formula, symmetry, system, method, remark, result
MoO2F2/Mo(111), -, -, detailed balance with unit sticking on RPBE//rev-vdW-DF2, the same calculation in rev-vdW-DF2 missed its lab check on binding energies, lg(k_des/s⁻¹) at T = 200 °C -21.9; lg(k_des/s⁻¹) at T = 300 °C -14.8; lg(k_des/s⁻¹) at T = 400 °C -9.9
"dried amorphous SiO2, with strained, exposed Si and 1.4 free OH per nm²", -, "C atom (bonded to 2 H, N and C; one of 4 alike) of intact adsorbed Hf(NEtMe)4, coverage 0.69 per nm²", PBEsol ΔSCF on r2SCAN+rVV10 geometries, "its lab check passed, but had no case like this; one small patch, and a learned potential made the glass; the surface is metastable, as it has a lower form; at best metastable, as a reacted form is lower", BE(C 1s) relative to E_vac of the surface prior to adsorption (single-line experimental calibration) 291.00 eV
IrZr, Cmcm, -, TASK, not checked against measurements, Fermi surface area (both spin channels included) 17.8 Å⁻²; ⟨v_F⟩ 6.99 ×10⁵ m/s; DOS at E_F 0.310 states/(eV atom)
the reaction CH3CNHCH2* → CH3CNCH2* + H* on Ni-terminated δ-Ni2Si(100) (axes b < a < c), -, -, harmonic transition-state theory on rev-vdW-DF2, this method missed its lab check on barriers, log10 of the forward rate constant in s⁻¹ at 200 °C 0.9; log10 of the forward rate constant in s⁻¹ at 300 °C 3.0; log10 of the forward rate constant in s⁻¹ at 400 °C 4.5; log10 of the reverse reaction rate per site in s⁻¹ at unit coverages and 300 °C 3.4
interstitial tungsten within the layer of free-standing single-layer 2H-WSe2, -, -, dielectric-dependent range-separated hybrid r2SCAN, a charge is only barely stable, lowest-energy charge state for a mid-gap Fermi level 0.00 e; q_max (stable charge states) 2 e; minimum stable charge state -1 e
the gas-phase dissociative ionization e⁻ + TaCl(OH) → TaCl⁺ + OH + 2 e⁻, -, -, PBE0-D3(BJ)//ωB97X-D3(BJ), not checked against measurements; a ground state's spin is unsure, 0 K thermochemical limit for the reaction 12.98 eV
adsorbed CH on the Ru/Si-terminated (110) surface of CsCl-type RuSi, -, lateral cell area: 0.97 nm², rev-vdW-DF2, -, surface work function at 8.2 adsorbates/nm² 4.24 eV; average QTAIM (Bader) charge per adsorbate at 8.2 nm⁻² -1.22 e; surface work function at 9.3 adsorbates/nm² 4.10 eV; average QTAIM (Bader) charge per adsorbate at 9.3 nm⁻² -1.17 e; surface work function at 10.3 adsorbates/nm² 4.12 eV; average QTAIM (Bader) charge per adsorbate at 10.3 nm⁻² -1.21 e
"hydroxylated ZnO (wurtzite) (0001), 5.6 bridging OH/nm^2", -, "reaction OH* + CF3COOH → O2CCF3* + H2O (surface group's replacement), lateral cell area of 1.08 nm²", HSE06-D3(BJ)//r2SCAN+rVV10, not checked against measurements; the polar slab has an unscreened field, "energy of reaction from isolated reactants to isolated products, at the best site identified -1.44 eV"
the gas-phase ligand exchange GeCl4 + SiH2I2 → GeCl3I + SiH2ClI, -, -, transition-state theory with Eckart tunneling on r2SCAN-D4//ωB97X-D3(BJ), not checked against measurements, "log10 k at 100 °C (high-pressure limit, k in cm³ molecule⁻¹ s⁻¹) -34.5; log10 k at 200 °C (high-pressure limit, k in cm³ molecule⁻¹ s⁻¹) -30.4; log10 k at 300 °C (high-pressure limit, k in cm³ molecule⁻¹ s⁻¹) -27.6; log10 k at 400 °C (high-pressure limit, k in cm³ molecule⁻¹ s⁻¹) -25.7"
AlN, F-43m, "Zr_Al at the ISF on the (111) plane, charge state +1, relative to its bulk site on the lower-energy side of the polar fault", r2SCAN (VASP), not checked against measurements; uncertain by about 0.02 eV from the potential step across the fault, "E_site at d = 0.3 Å from the fault center (cation-face side, hexagonal layer) 0.188 eV; site energy E_site in hexagonal (ABA) stacking at a distance of 2.2 Å from the central plane of the fault in the anion-face direction 0.492 eV; E_site at d = 2.8 Å from the fault center (cation-face side, cubic layer) -0.063 eV; site energy at 4.7 Å from the fault center toward the anion face (cubic stacking) 0.508 eV; site energy at 12.3 Å from the fault center toward the anion face (cubic stacking) 0.516 eV"
"amorphous Si3N4, surface groups: 4.3 NH2/nm² + 4.3 NH/nm²", -, "dicarbonyl(cyclopentadienyl)(ethyl)ruthenium adsorbed on a full inhibitor layer of acetylacetone (enol) (bound by Hacac + NH2* → C5H7O2* + NH3; 3.4 per nm²), slab cell with a surface area of 1.16 nm²", r2SCAN+rVV10, not checked against measurements; one patch of a glass that a learned potential made; the slab has a lower form, "adsorption energy for molecular (undissociated) adsorption, negative if favourable -0.67 eV"
substitutional O at the Ta site 1.3 Å below the Al-terminated Al3Ta(110) surface, -, O displaced from the lattice site after relaxation, r2SCAN+rVV10 on rescaled rev-vdW-DF2 geometries, "the same calculation in rev-vdW-DF2 missed its lab check on pure metals; metastable, as the impurity lies lower away from the site", "formation energy of substitutional O on the Ta site relative to H2O(g) − H2(g) and Ta(s) 0.80 eV; seg. energy (ref. like site at depth 4.0 Å, negative favors this site) -0.17 eV"
"single adatom of Ru at a step of type A (square microfacet) on Ru(0001), its edge row having Ta in every third site", -, -, PBEsol, the same calculation in r2SCAN+rVV10 missed its lab check on barriers; the added element's arrangement is assumed, "diffusion barrier for hops on the terrace above the step 0.720 eV; E_d for hopping along the lower side of the step edge 1.236 eV; step-down diffusion barrier via the hopping mechanism, relative to the upper-edge site 1.179 eV; excess energy of the hop-down transition state over the terrace-hop transition state 0.356 eV; step-descent barrier by exchange, from the upper step edge 0.540 eV; Ehrlich–Schwoebel barrier for exchange (step-descent saddle energy minus terrace saddle energy) -0.283 eV"
Pt3Ga7, Im-3m, r2SCAN structure, r2SCAN + SOC, -, Sharvin conductance per unit area through the (001) plane 0.426 ×10¹⁵ S/m²; Sharvin conductance per unit area through the (110) plane 0.404 ×10¹⁵ S/m²; Sharvin conductance per unit area through the (111) plane 0.405 ×10¹⁵ S/m²
the reaction 3 RhH(PF3)4(g) + 4 SiH4(g) → Rh3Si4(s) + 12 PF3(g) + 19/2 H2(g), -, -, ωB97M(2) with measured sublimation enthalpies and rev-vdW-DF2's formation energy of the solid, the same calculation in ωB97M-V missed its lab check, "change in enthalpy on reaction, ΔH, at 298 K 0.75 eV"
amorphous InGaZnO4 capped with amorphous Al2O3, -, Al atom (bonded to 3 O at 1.72 to 1.77 Å and 1 N at 1.87 Å; bonded to the added N; 0.5 Å into the amorphous Al2O3 from the interface) at an O vacancy with added N (charge +1; 0.1 Å into the amorphous InGaZnO4 from the interface) in a stack, r2SCAN ΔSCF on HSE06 geometries, atoms' shifts narrowly missed their lab check; one small model of the interface; includes a wider rearrangement of the stack; the frozen core made Al's shifts 12% off in test molecules, ΔBE(Al 2p) vs. the interior mean of defect-free amorphous Al2O3 0.35 eV
Cu, Fm-3m, "N trapped at a vacancy, N next to 5 Cu, including the vacancy's formation, N taken from N2 gas", RPBE on rescaled r2SCAN geometries, not checked against measurements, solution energy without ZPE correction 3.01 eV; heat of solution with the ZPE correction calculated in r2SCAN 3.03 eV
wurtzite CdSe, -, Zn_i, HSE06 + a hydrogenic model with r2SCAN's band mass, "a lower state may be missing; spin-orbit coupling matters here, and is left out; this method missed its lab check", charge-state transition level (0/1+) referenced to the VBM 1.57 eV; charge-state transition level (0/1+) under the CBM 0.02 eV
aqueous cleavage of the Si-O bond of Si(CH2Cl)(OH)2-OSiH3 (a cluster model of a low-k film or a silane's monolayer) by acid hydrolysis with H3O⁺, -, "explicit solvation by 3 further H2O, 1 mol dm⁻³ etchant, by an associative mechanism", ωB97M-V/SMD//B3LYP-D4, "this method missed its lab check; probably too high, as the hydronium must stay beside the bond", Gibbs free energy barrier at 25 °C (largest rise from the reactants or any preceding minimum) 93.6 kJ/mol; log10 of the reaction rate per bond in 1/s from the Eyring equation at 25 °C with 1 M etchant -3.6; log10 of the dilute-limit bimolecular TST rate constant per bond in M⁻¹ s⁻¹ at 25 °C -3.6
gaseous MoCl4(PMe3)2⁻, -, "quartet, anion of: tetrachlorobis(trimethylphosphine)molybdenum", PBE0-D3(BJ)//ωB97X-D3(BJ), "the doublet is spin-contaminated, so the true gap may differ much", ΔE_elec (doublet − quartet) 0.55 eV
isolated Zr atom on a suspended pristine GaS monolayer, -, -, RPBE on r2SCAN+rVV10 geometries, the same calculation in r2SCAN+rVV10 missed its lab check; the atom pulls one of the sheet's from its place, "energy at the top of the pass-through barrier, relative to the atom far from the sheet -1.80 eV"
"loss of one H atom from adsorbed CH3C(CH2)NH to the surface, forming CH3C(CH2)N* and H*, on Si-terminated NiSi2(111)", -, -, harmonic transition-state theory on optB88-vdW//rev-vdW-DF2, the same calculation in rev-vdW-DF2 missed its lab check on barriers, log10 of the forward rate constant in s⁻¹ at 200 °C 1.1; log10 of the forward rate constant in s⁻¹ at 300 °C 3.2; log10 of the forward rate constant in s⁻¹ at 400 °C 4.6; log10 of the reverse reaction rate per site in s⁻¹ at unit coverages and 300 °C 3.6
reaction intermediate along the gas-phase insertion pathway from ZrF4 and SiCl2 to Zr(SiCl2F)F3, -, "singlet, with both the reactant and the product bonds", PBE0-D3(BJ)//ωB97X-D3(BJ), not checked against measurements, ΔH(298 K) relative to separated reactants -87.5 kJ/mol
monoclinic ZrO2, P2_1/c, "Ge_Zr–V_O center, charge +2, on the O site with 3 Zr at 2.05 to 2.16 Å, atom: O with 1 Ge at 1.85 Å and 3 Zr at 2.19 to 2.71 Å, 1.8 Å from the defect", HSE06 ΔSCF on r2SCAN geometries, such values missed their lab check, O 1s BE shift referenced to the same crystallographic site in the pristine host 1.02 eV; O 1s BE shift referenced to the mean over O sites in the pristine host 1.27 eV
extra Ru atom in borophosphosilicate glass with 3 B and 2 P per 14 Si, -, "total charge +1, sample mean over the set of cells", r2SCAN, not checked against measurements; the glass is a bond-switching model, diffusion barrier for 10 Å of travel starting at the global-minimum site 1.43 eV
"free-standing α-Al2O3(01-12) slab (corundum, R-3c) with 8 cation layers", -, "1 oxygen per 24 Å² of each face exchanged for 2 fluorine apiece, indices for lattice parameters 4.8, 4.8 and 13.0 Å", r2SCAN+rVV10, not checked against measurements, "surface formation energy (mean of both faces, relative to the crystal and free HF and H2O at 0 K) 0.81 J/m²; energy relative to the bulk α (corundum, R-3c) phase and free HF and H2O at 0 K 153.3 meV per cation; surface reaction energy for HF on the bare film, per O swapped for 2 F with H2O eliminated (negative if downhill) -2.092 eV; magnitude of the vacuum-level offset between the two faces 0.01 eV; ionisation energy change ΔIE from the bare film (bulk band-edge reference, two-face average) 2.63 eV"
clean monoclinic HfO2(-111) slab, -, "surface Hf atom (bonded to 6 O, and to Cl of the adsorbate; 1.3 Å below the adsorbate-free surface's top heavy atom; one of 4 alike) beside reacted SiCl4 (split into Cl3Si (on Hf and O) and Cl (on Hf)), surface coverage 0.76 nm⁻²", HSE06 ΔSCF on r2SCAN+rVV10 geometries, "its lab check passed, but had no case like this; other products may be lower; less sure for a transition metal in a compound", ΔE_B(Hf 4f7/2) relative to the substrate line 0.13 eV
Ir, Fm-3m, "defect pair of aluminum and off-center oxygen, each replacing one iridium atom,, 108-site supercell, pair separation 2.89 Å, lattice-site separation 2.72 Å, 1 common host neighbor, O coordinated by 3 Ir", r2SCAN, -, relaxation volume change ΔV_rel on pairing 0.3 Å³; maximum host-atom displacement 0.12 Å; q_Bader(Al) 2.19 e; minimum Al-Ir distance 2.67 Å; Al off-site displacement 0.04 Å; q_Bader(O) -0.80 e
adsorbed CH3CH2CH2C on Si-terminated NbSi2(10-12), -, -, optB88-vdW//rev-vdW-DF2, the same calculation in rev-vdW-DF2 missed its lab check, "formation energy (reference species: CH4(g), H2(g)) 2.38 eV"
gas-phase reaction In(NMe2)3 → In(NMe2)2 + NMe2, -, -, ωB97M(2)//PBE0-D3(BJ), not checked against measurements, bond dissociation enthalpy (BDE) at 298 K 237.4 kJ/mol
dissociation of adsorbed CH2CH2OH into adsorbed CH2CHOH and H on Rh(111), -, -, rev-vdW-DF2, this method missed its lab check, activation energy from the adsorbed reactant 0.54 eV
Si-terminated fluorite CoSi2(111) / 3 atomic planes of Ta-terminated rock-salt TaN(111) / Si-terminated fluorite CoSi2(111) junction, -, "layers given from bottom to top, coincidence supercell of 9:13:9 surface cells, strain ≤ 0.4%, close-packed directions rotated by 14° then 14° from one crystal to the next, both leads in the same orientation", r2SCAN, an idealized interface, interface distance d_int between TaN and the bottom CoSi2 2.04 Å; nearest-neighbour Si–N spacing (minimum) between the underlying CoSi2 and the TaN 3.29 Å; nearest-neighbour Si–Ta spacing (minimum) between the underlying CoSi2 and the TaN 2.48 Å; nearest-neighbour Co–N spacing (minimum) between the underlying CoSi2 and the TaN 3.51 Å; nearest-neighbour Co–Ta spacing (minimum) between the underlying CoSi2 and the TaN 2.77 Å